Computed values

Crystal; Symmetry; Case; Functional; Density of states within about 0.2 eV of the Fermi level [states/eV per atom]
Ta2Co(100); I4/mcm; 12.1 Å film; SG4; 1.026